DFT results

monoclinic Ir5NiGe4 (space group Pm, #6) was studied in DFT-PBEsol, where its energy of formation equals -0.05 eV/atom.
rhombohedral AgCN (space group R3m, #160) (+0.5% equibiaxial strain in (11-20)) was studied in TPSSh, where its computed smallest direct gap equals 4.708 eV.
Within DFT-PBEsol, orthorhombic Pb2CdSnSe4 (space group Cmmm, #65) (remark: without LO-TO splitting) is found to have a top optical phonon of 160 cm-1.
tetragonal Ni12AlP3 (space group P4/mmm, #123) (at 3 GPa) was studied in DFT-HSE06, where its density of states within about 0.4 eV of the Fermi level equals 0.391 states/eV per atom.